Calculated properties

TiReF₈ [Cmmm]; r²SCAN; net magnetic moment: 0.0 μB/atom
L21 Fe2CrGa [Fm-3m]; GGA-PBEsol; largest atomic moment: 1.07 μB; magnetisation: 0.26 T; size of the spin polarisation at Fermi level: 96 %; lead of parallel spins over the best other order: 7 meV per magnetic atom; vs measured: saturation moment per atom 0.65 μB (L2_1)
LaInO3 [R3c]; r²SCAN; energy above competing phases: 33 meV/atom
Ba₂Sr₅V₂O₁₁ [I4/mmm]; r2SCAN+U; volume: 15 Å³/atom
K2NiF4-type K₂CoF₄ [I4/mmm]; r²SCAN; volume: 15 Å³/atom
Ba₃AgSi₅ [P6̄2m]; r²SCAN; volume: 26 Å³/atom
Ti₃FeB₅ [Amm2]; r²SCAN; formation energy: -0.9 eV/atom
Ti4WOsPd2 [P4/mmm]; GGA-PBE; volume: 16 Å³/atom